RbAuS [Cmcm]
functional: r²SCAN+rVV10
pressure derivative of the band gap: -13.2 meV/GPa
calculated change in band gap per unit volumetric strain: 0.27 eV
calculated dE_g^dir/d ln V: -0.44 eV
bulk modulus (K): 20.4 GPa

YNiSn2 [Cmcm]
functional: DFT (r2SCAN)
plasma frequency: 4.09 eV
root-mean-square Fermi velocity: 5.91 ×10⁵ m/s
ρ<sub>0λ</sub> product: 18.8 ×10⁻¹⁶ Ω m²
min. plasma freq.: 3.36 eV
ħω_p (max): 4.45 eV
resistivity–mean free path product along the best axis: 16.0 ×10⁻¹⁶ Ω m²

GdNi<sub>2</sub>P<sub>2</sub> [I4/mmm]
functional: DFT (r2SCAN)
shear modulus: 91.5 GPa
elastic modulus (E): 228 GPa
Poisson's ratio (μ): 0.25
mass per unit volume: 7.91 g/cc
bulk modulus (K): 152 GPa
universal anisotropy: 0.30

Li<sub>2</sub>AlB<sub>5</sub>O<sub>10</sub> [P2<sub>1</sub>/c]
functional: r²SCAN shifted to the HSE06 gap
static refractive index n(0): 1.54
electronic contribution to the dielectric constant: 2.37
n(589 nm): 1.55
zero-frequency electronic birefringence Δn(0): 0.054
Δn at 589 nm: 0.056
V-number: 81

Ta2Nb3B6 [Cmmm]
functional: DFT (r2SCAN)
Ta 5d orbital occupancy per atom: 3.9
tantalum 5d band centre (filled states only, Fermi level at zero): -3.57 eV
Nb 4d orbital occupancy per atom: 4.1
niobium 4d band centre (filled states only, Fermi level at zero): -3.64 eV
B 2p orbital occupancy per atom: 2.5
boron 2p band centre (filled states only, Fermi level at zero): -5.16 eV

CaBi<sub>2</sub>RuO<sub>8</sub> [P2/m]
functional: DFT (r2SCAN)
absolute value of the nuclear quadrupole coupling constant of bismuth: 202 MHz
highest-frequency Bi NQR line: 33.6 MHz
principal EFG component V<sub>zz</sub> at the Ru site: 9.50 ×10²¹ V/m²
asymmetry parameter of the electric field gradient at Ru: 0.47
absolute value of the nuclear quadrupole coupling constant of ruthenium: 106 MHz
highest-frequency Ru NQR line: 30.5 MHz

FeP<sub>2</sub>O<sub>6</sub> [C2/c]
functional: r²SCAN+U
electron band mass: 46.00 m_0

Sr2Ag5Al5 [Amm2]
functional: DFT (r2SCAN)
imaginary part of the interband dielectric function at 3 eV: 13
imaginary part of the interband dielectric function at 5 eV: 4.1